Computed values

With DFT-PBEsol, we obtain for PdSnTe in F-43m a stiffness matrix element C44 of 15.90 GPa, a directionally averaged bare plasma frequency of 1.805 eV, a product of resistivity and electron mean free path, averaged over directions of 69.53 10⁻¹⁶ Ω m², a Hill-averaged Poisson ratio of 0.383, a polycrystalline longitudinal elastic wave velocity vl of 3.722 km/s and a speed of sound (shear waves, polycrystal) of 1.620 km/s.
Calculations on CaWO4 in I41/a with DFT-r2SCAN yield a stiffness matrix element C44 of 34.14 GPa, a highest Gamma-point phonon wavenumber of the calculated cell of 922.4 cm⁻¹, a Hill-averaged Poisson ratio of 0.305, a polycrystalline longitudinal elastic wave velocity vl of 4.720 km/s, a speed of sound (shear waves, polycrystal) of 2.498 km/s and a θD^el of 352.8 K. When it is measured, the C44 is 33.5 GPa (tetragonal, single crystal, 298 K), the Poisson's ratio is 0.299 (tetragonal, 293 K, Hill average of measured adiabatic single-crystal elastic constants), the longitudinal speed of sound is 4.553 km/s (tetragonal, 295 K, Hill average of single-crystal elastic constants), the transverse speed of sound is 2.465 km/s (tetragonal, 295 K, Hill average of measured adiabatic single-crystal elastic constants) and the Debye temperature is 349.1 K (tetragonal, 293 K, from elastic constants, Hill average of single-crystal elastic constants).
With DFT (LDA), we obtain for Cd2Ge in Fm-3m a stiffness matrix element C44 of 12.30 GPa, a Hill-averaged Poisson ratio of 0.421, a polycrystalline longitudinal elastic wave velocity vl of 3.217 km/s, a speed of sound (shear waves, polycrystal) of 1.188 km/s and a θD^el of 143.3 K.
Calculations on Mg3HgO4 in P-6m2 with DFT-PBEsol yield a stiffness matrix element C44 of 46.35 GPa and a Hill-averaged Poisson ratio of 0.432.
Calculations on SrRh2SiAs in I4mm with PET-OMAD-S (machine-learned potential) yield a stiffness matrix element C44 of 69.03 GPa, a Hill-averaged Poisson ratio of 0.240, a polycrystalline longitudinal elastic wave velocity vl of 4.902 km/s, a speed of sound (shear waves, polycrystal) of 2.869 km/s and a θD^el of 362.7 K.
With rigid-ion Morse (force field), we obtain for BaSr3Sn4O12 in P4/mmm a stiffness matrix element C44 of 89.96 GPa, a Hill-averaged Poisson ratio of 0.251, a polycrystalline longitudinal elastic wave velocity vl of 6.533 km/s, a speed of sound (shear waves, polycrystal) of 3.766 km/s and a θD^el of 521.4 K.
Calculations on Sr2FeAuO6 in R-3 with MACE-MPA-0 (machine-learned potential) (remark: not the ground state) yield a stiffness matrix element C44 of 39.98 GPa, a Hill-averaged Poisson ratio of 0.389, a polycrystalline longitudinal elastic wave velocity vl of 5.030 km/s, a speed of sound (shear waves, polycrystal) of 2.146 km/s and a θD^el of 307.1 K.
Calculations on Ag2Bi2O2SSe in P4mm with SevenNet-0+D3(BJ) (machine-learned potential) yield a stiffness matrix element C44 of 24.21 GPa, a Hill-averaged Poisson ratio of 0.340, a polycrystalline longitudinal elastic wave velocity vl of 3.591 km/s, a speed of sound (shear waves, polycrystal) of 1.769 km/s and a θD^el of 225.1 K.
Calculations on Hg2Zn3Se5 in R3m with DFT-PBEsol yield a stiffness matrix element C44 of 18.36 GPa, a Hill-averaged Poisson ratio of 0.341, a polycrystalline longitudinal elastic wave velocity vl of 3.582 km/s, a speed of sound (shear waves, polycrystal) of 1.761 km/s and a θD^el of 201.8 K.
Calculations on In2HfN2 in R-3m with HSE06+D3(BJ) yield a stiffness matrix element C44 of 11.17 GPa and a Hill-averaged Poisson ratio of 0.304.
Calculations on WMn2Si in Fm-3m with DFT-PBEsol yield a stiffness matrix element C44 of 143.0 GPa, a Hill-averaged Poisson ratio of 0.294, a polycrystalline longitudinal elastic wave velocity vl of 6.573 km/s, a speed of sound (shear waves, polycrystal) of 3.553 km/s and a θD^el of 518.9 K.
With DFT-PBEsol, we obtain for RbPbSbBr6 in P312 a stiffness matrix element C44 of 4.54 GPa, a highest Gamma-point phonon wavenumber of the calculated cell of 160.9 cm⁻¹, a Hill-averaged Poisson ratio of 0.355, a polycrystalline longitudinal elastic wave velocity vl of 1.836 km/s, a speed of sound (shear waves, polycrystal) of 0.871 km/s and a θD^el of 85.41 K.